DFT results

With rev-vdW-DF2, we obtain for the sublimation 1/2 Ga2(C2H7N2)2(Me)4(s) → GaC4H13N2(g) (C2H7N2 has SMILES CN(C)[NH-]) (molecular crystal, space group P-1, 1 formula unit per primitive cell) (remark: this method missed its lab check on differences between like compounds; probably too high, as the crystal has no thermal expansion or disorder) an entropy change from crystal to vapour at 298 K and a pressure of 1 bar of 228 J/(mol K).
With rev-vdW-DF2, we obtain for solid Ga(PMe3)Cl3 (molecular crystal, space group P21/m, 2 formula units per primitive cell, hypothetical packing copied from the Al analogue) (remark: this method missed its lab check on differences between like compounds; probably too high, as the crystal has no thermal expansion or disorder) an entropy change from crystal to vapour at 298 K and a pressure of 1 bar of 209 J/(mol K).
With rev-vdW-DF2, we obtain for the sublimation 2 ZnCl2(s) → Zn2Cl4(g) (framework structure, space group I-42d, 2 formula units per primitive cell) (remark: this method missed its lab check on differences between like compounds; probably too high, as the crystal has no thermal expansion or disorder) an entropy change from crystal to vapour at 298 K and a pressure of 1 bar of 217 J/(mol K).
Calculations on solid Ga(CH5N)H3 (CH5N has SMILES CN) (molecular crystal, space group C2/c, 4 formula units per primitive cell) with rev-vdW-DF2 (remark: this method missed its lab check on differences between like compounds; probably too high, as the crystal has no thermal expansion or disorder) yield an entropy change from crystal to vapour at 298 K and a pressure of 1 bar of 183 J/(mol K).
Calculations on solid Cu(C8H14NO)2 (C8H14NO has SMILES CC([O-])=CC(C)=NC(C)C) (molecular crystal, space group C2/c, 2 formula units per primitive cell) with rev-vdW-DF2 (remark: this method missed its lab check on differences between like compounds; probably too high, as the crystal has no thermal expansion or disorder) yield an entropy change from crystal to vapour at 298 K and a pressure of 1 bar of 234 J/(mol K).
With rev-vdW-DF2, we obtain for solid SbF3 (molecular crystal, space group Ama2, 2 formula units per primitive cell) (remark: this method missed its lab check on differences between like compounds; probably too high, as the crystal has no thermal expansion or disorder; the crystal's bond lengths may be wrong, to judge by measurements) an entropy change from crystal to vapour at 298 K and a pressure of 1 bar of 178 J/(mol K).
With rev-vdW-DF2, we obtain for the Ru(acac)3 crystal (molecular crystal, space group P21/c, 4 formula units per primitive cell, an ordered model of a disordered crystal) (remark: this method missed its lab check on differences between like compounds; probably too high, as the crystal has no thermal expansion or disorder; the crystal's vibrations may need more k-points) an entropy change from crystal to vapour at 298 K and a pressure of 1 bar of 270 J/(mol K).
With rev-vdW-DF2, we obtain for solid Mo(C4H6F3O)4O (C4H6F3O has SMILES CC(C)([O-])C(F)(F)F) (molecular crystal, space group P-1, hypothetical packing copied from the W analogue) (remark: this method missed its lab check on differences between like compounds; probably too high, as the crystal has no thermal expansion or disorder; a very soft mode may overstate the entropy and pressure) an entropy change from crystal to vapour at 298 K and a pressure of 1 bar of 243 J/(mol K).